{"compound": "one Se atom on free-standing pristine monolayer 1H-WSe2", "method": "rev-vdW-DF2 on r2SCAN+rVV10 geometries", "remark": "barely checked against measurements", "E(host) + E(free atom) − E(host + atom) at the lowest-energy site [eV]": 1.44}
{"compound": "single Zn atom on free-standing monolayer 1H-MoTe2 with a single Mo vacancy", "method": "RPBE on r2SCAN+rVV10 geometries", "remark": "the same calculation in r2SCAN+rVV10 missed its lab check", "depth of the deepest binding site below the free-atom energy (positive if bound) [eV]": 1.23, "transition-state energy relative to the isolated atom, for passage through the sheet [eV]": 0.10, "most favourable site energy, adatom on the perfect sheet taken as zero [eV]": -1.36, "energy of the penetration transition state referenced to the adatom on the pristine sheet [eV]": -0.03}
{"compound": "molybdenum", "space_group": "Im-3m, cubic", "system": "interstitial O paired with Mg substituting for Mo, supercell, N_sites = 108", "method": "r2SCAN", "remark": "not checked against measurements; the interaction reaches far, so further shells and periodic images may matter", "E_bind for the most energetically favourable geometry found (positive if bound) [eV]": 1.295}
{"compound": "single Au atom on freestanding pristine monolayer 1T-ZrS2", "method": "RPBE on r2SCAN+rVV10 geometries", "remark": "the same calculation in r2SCAN+rVV10 missed its lab check", "depth of the deepest binding site below the free-atom energy (positive if bound) [eV]": 0.68}